## Ta$_3$Cr/a-ZrO$_2$
DFT (r2SCAN) results
remark: a learned potential made the glass; this method failed a lab check: effective work function on HfO₂
effective work function: 3.89 eV

## Ni$_3$Zn/a-Al$_2$O$_3$
DFT (r2SCAN) results
remark: a learned potential made the glass; this method failed a lab check: effective work function on HfO₂
effective work function: 4.30 eV